First-principles data

## As–In pair (neutral atoms, isolated), lowest-energy electronic solution found
scalar-relativistic r²SCAN results
energy difference ΔE between the second-lowest and lowest electronic configurations found at a separation of 0.4 Å: 0.82 eV
energy difference ΔE between the second-lowest and lowest electronic configurations found at a separation of 0.45 Å: 0.38 eV
energy difference ΔE between the second-lowest and lowest electronic configurations found at a separation of 0.5 Å: 0.28 eV
energy difference ΔE between the second-lowest and lowest electronic configurations found at a separation of 0.6 Å: 0.56 eV
energy difference ΔE between the second-lowest and lowest electronic configurations found at a separation of 0.7 Å: 0.11 eV
energy difference ΔE between the second-lowest and lowest electronic configurations found at a separation of 1.8 Å: 0.74 eV

## intermediate formed en route from PtCl2(CO)2 and SiH2Cl2 to Pt(SiHCl2)Cl(CO)2 and HCl in the gas phase, singlet, with only the breaking Pt–Cl and forming Pt–Si bonds present among the reacting bonds
PBE0-D3(BJ)//ωB97X-D3(BJ) results
remark: not checked against measurements
ΔH(298 K) relative to separated reactants: 23.9 kJ/mol

## Al(CH3CH(CH3)O)I* dissociation to AlI* + CH3CH(CH3)O* on γ-TiAl(110) (Al-terminated)
harmonic transition-state theory on optB88-vdW//rev-vdW-DF2 results
remark: the same calculation in rev-vdW-DF2 missed its lab check on barriers
log10 of the forward rate constant in s⁻¹ at 200 °C: 5.7
log10 of the forward rate constant in s⁻¹ at 300 °C: 6.9
log10 of the forward rate constant in s⁻¹ at 400 °C: 7.7
log10 kb (s⁻¹ per site, unit coverages) at 300 °C: 9.8

## Cl–Si(100)(2×1) with one Si–Cl bond per dimer atom, surface Cl atom (bonded to Sn of the adsorbate; 2.9 Å above the adsorbate-free surface's top heavy atom) beside reacted Sn(NMe2)4 (split into C4H12Cl2N2Sn (with Cl2 from the slab, with no bond to the surface) and 2 × C2H6N (on Si)), adsorption density 0.85 nm⁻²
HSE06 ΔSCF on r²SCAN+rVV10 geometries results
remark: its lab check passed, but had no case like this; other products may be lower
chlorine 2p3/2 ionisation energy referred to the adsorbate-free surface's vacuum level after calibration against a single measured line: 203.76 eV

## H2O2 oxidation of the Ge–Ge linkage of GeHF2-GeH3 (a molecular model of germanium) in water, microsolvated by 3 additional H2O, c(etchant) = 1 mol/L, oxidation in multiple steps
PBE0-D3(BJ)/SMD//B3LYP-D4 results
remark: this method missed its lab check; the change with temperature is unreliable; ωB97M-V's barriers for Ge and SiGe are far above those from measured etch rates
lg(k/s⁻¹) per bond from Eyring theory at 80 °C and c(etchant) = 1 mol/L: -4.2

## dried amorphous SiO2 surface exposing strained Si sites (free OH density 1.4 nm⁻²), reaction HfCp(NMe2)3 → Hf(C5H5)(NMe2)2* + NMe2* (opening one of the surface's Si-O bonds; HfCp(NMe2)3 = (cyclopentadienyl)tris(dimethylamido)hafnium), A = 1.45 nm², P = 10 Pa
transition-state theory on optB88-vdW//r²SCAN+rVV10 results
remark: r2SCAN+rVV10 missed its lab check on sticking probabilities; a lower path may exist; an unconfirmed saddle; one patch of a glass that a learned potential made; the slab has a lower form; with estimated vibrations
log10 of the rate constant of the reverse reaction in s⁻¹ at 250 °C: -1.6
lg of the reactive collision probability at the surface at 250 °C: 0.0

## amorphous In-Ga oxide (In:Ga = 1:5), In atom (bonded to 5 O; 3.74 Å from the defect) at interstitial H (charge -1; as H on metal; nearest metals Ga at 1.6 Å, In at 2.5 Å, Ga at 3.0 Å, Ga at 3.2 Å and Ga at 3.5 Å)
DFT (r2SCAN) results
remark: such values missed their lab check, which had only other elements; a learned potential made the glass; usually not the lowest form at this charge
¹¹⁵In C_Q: 356 MHz
ηQ: 0.33

## gas-phase dissociation Nb(SH)5⁺ (rearranged) → Nb(SH)4⁺ + SH
ωB97M-V//ωB97X-D3(BJ) results
remark: not checked against measurements
energy change on dissociation at 0 K: 1.12 eV

## copper dialuminide (space group I4/mcm, tetragonal), self-supporting film (orientation (101), thickness 0.75 nm), 12-atomic-layer slab, Al-terminated on both sides, unrelaxed spacing of 0.34 Å to the subsurface Cu layer
PBEsol on rescaled r²SCAN geometries results
g(EF), electronic density of states per atom at the Fermi level: 0.322 states/(eV atom)

## amorphous InGaZnO4 generated with a cooling rate of 270 K/ps, O atom (bonded to 1 In and 2 Ga; 3.63 Å from the defect) at an O vacancy (charge +2; the missing O was bonded to 1 In, 1 Ga and 1 Zn; nearest metals Zn at 1.7 Å, In at 2.1 Å, Ga at 2.9 Å, Zn at 3.2 Å and Zn at 3.5 Å)
LAK on r²SCAN geometries results
remark: such values missed their lab check; a learned potential made the glass; includes a lasting rearrangement of the glass
¹⁷O quadrupolar coupling constant C_Q: 4.17 MHz

## SiH(NMe2)3 adsorbed on bare Ru(0001), not dissociated, surface concentration 0.99E14 cm-2
r²SCAN+rVV10 results
remark: at best metastable, as a reacted form is lower in r2SCAN+rVV10
length of the shortest adsorbate-to-surface N-Ru bond: 2.23 Å
maximum adsorption-induced Si–N bond length change: 0.090 Å
maximum adsorption-induced C–N bond length change: 0.041 Å
maximum adsorption-induced Si–H bond length change: 0.031 Å

## Te–S bond in gas-phase TeS
ωB97M-V//ωB97X-D3(BJ) results
remark: not checked against measurements
BDE(0 K): 3.17 eV

## outward diffusion of H at the ferromagnetic Co(0001) surface, 2.1 H/nm², subsurface (≤ 2.15 Å deep) → surface, most stable site of each
r²SCAN+rVV10 on rescaled rev-vdW-DF2 geometries results
zero-point-exclusive overall barrier height: 0.18 eV

## Mo(110), with half a layer of O in threefold hollows (2×1), intact adsorbed Hf(NMe2)4, coverage 0.89 per nm²
r²SCAN on r²SCAN+rVV10 geometries results
remark: partly dissociated, with a bond stretched by over 18%; at best metastable, as a reacted form is lower
electron work function (EWF) with adsorbate: 3.70 eV

## Σ3 (55-1)/(117)[1-10] asymmetric tilt grain boundary in fluorite NiSi2
r²SCAN + Landauer transport results
remark: this method missed its lab check on pure metals' clean boundaries; may not be converged
specific resistance (resistance × area): 3.79 fΩ m²
mean electron reflectance with the (55-1) grain as the incident side: 67.7 %
mean electron reflectance with the (117) grain as the incident side: 66.1 %
ballistic Landauer conductance per unit area: 0.1764 ×10¹⁵ S/m²

## loss of one Br atom from adsorbed AlBr3 to the Al/Sc-terminated Al3Sc(111) surface, leaving AlBr2* and Br*
RPBE//rev-vdW-DF2 results
remark: this method puts whole depositions too far uphill
energy change of the surface reaction, each species adsorbed on its own: -0.23 eV

## amorphous HfO2 film on amorphous InGa3Zn2O8, Hf atom (bonded to 7 O at 2.02 to 2.64 Å; 0.8 Å into the amorphous HfO2 from the interface) in a stack
HSE06 ΔSCF results
remark: atoms' shifts narrowly missed their lab check; one small model of the interface; the frozen core made Hf's shifts 21% too large in test molecules
Hf 4f core-electron binding energy shift (ΔCEBE), with the a-HfO2 interior average set to zero: 0.07 eV

## pristine Cu(111), ordered monolayer of the amine C10H6F17N (R-NH2 → RNH2*, R = 1H,1H,2H,2H-perfluorodecyl)
optB88-vdW on rev-vdW-DF2 geometries results
remark: this kind of calculation missed its lab check
surface density that minimises the energy per adsorbed molecule (2.6, 3.04 and 3.64 compared): 3.04 molecules/nm²

## bare W(110) surface, reaction Mo(NtBu)2(NMe2)2 → Mo(NtBu)(NMe2)2* + NtBu* (Mo(NtBu)2(NMe2)2 = bis(tert-butylimido)bis(dimethylamido)molybdenum) at a full inhibitor layer of pyridine (bound by pyridine → C5H4N* + ½ H2; 4.7 per nm²), less one molecule per cell,, A = 1.48 nm², P = 10 Pa
transition-state theory on r²SCAN+rVV10 results
remark: not checked against measurements; from a constrained structure, not a true saddle; the inhibitors move aside, over an unknown barrier; with estimated vibrations
log10 of the prefactor of the reaction from the adsorbed state in s⁻¹ at 250 °C: 9.2
lg(k/s⁻¹) for the reaction starting from the adsorbed state, 250 °C: -39.5

## CO on the Al/Ni-terminated (110) surface of NiAl at an initial Al(CH3) coverage of 5.3 nm⁻², A = 0.94 nm²
RPBE//rev-vdW-DF2 results
remark: the same calculation in rev-vdW-DF2 missed its lab check on clean surfaces
adsorption energy E_ads (negative = bound): -0.85 eV
change in E_ads with respect to the pristine surface (positive = less strongly bound): 0.08 eV

## aluminum nitride, substitutional magnesium on the aluminum site next to interstitial hydrogen (Mg_Al–H_i), charge 0, atom: N with 1 H at 1.03 Å, 3 Al at 1.95 to 1.96 Å and 1 Mg at 2.13 Å, 1.0 Å from the defect
DFT (r2SCAN) results
ground-state partial charge on nitrogen from Bader analysis: -2.09 e
Bader charge difference Δq of N (defective minus pristine crystal): 0.31 e

## SiI4 on tetragonal MoSi2(112) with Si termination
detailed balance with unit sticking on r²SCAN+rVV10//rev-vdW-DF2 results
remark: the same calculation in rev-vdW-DF2 missed its lab check on binding energies; an adsorbate has partly split; some starts fell apart, so it may be short-lived
log₁₀ of the desorption rate coefficient in s⁻¹ at 200 °C: -4.3
log₁₀ of the desorption rate coefficient in s⁻¹ at 300 °C: -0.8
log₁₀ of the desorption rate coefficient in s⁻¹ at 400 °C: 1.7

## aqueous [Ru(C5H5N)(H2O)5]³⁺ ion, octahedral, doublet, ligand bound by 1 ring N; ligand, in any protonation state: pyridine
B3LYP-D4/C-PCM with 12 explicit outer waters results
mean Ru–N_ring bond distance: 2.052 Å
average Ru–OH₂ bond length: 2.060 Å
number of hydrogen bonds donated to outer-sphere water molecules: 10
number of hydrogen bonds accepted from outer-sphere water molecules: 0.00

## the gas-phase dissociative electron attachment e⁻ + PhCOOH → Ph + HOCO⁻, parent molecule: benzoic acid
PBE0-D3(BJ)//ωB97X-D3(BJ) results
remark: not checked against measurements
thermochemical threshold at 0 K: 3.26 eV